Computed values

1. anatase titanium(IV) oxide in #141, N(O), net spin 1 μB at charge +6 and 0 μB at charge +5, in a metastable form at charge +5: r²SCAN (remark: it has rearranged away from the named sites; one charge is never the lowest (negative U); an unsure charge correction; the host also self-traps holes; such energies were too low in their lab check) vertical photoionization energy for hole emission from charge state +6 2.48 eV
2. ordered Hf0.5Zr0.5O2 in #7, N(O), on the O site with 1 Hf + 2 Zr neighbours at a mean 2.11 Å, net spin 0 μB at charge +3 and 1 μB at charge +2, in a metastable form at charge +2: HSE (remark: it has rearranged away from the named sites; a lower electronic state was found; the host also self-traps holes; such energies were too low in their lab check) vertical photoionization energy for hole emission from charge state +3 5.27 eV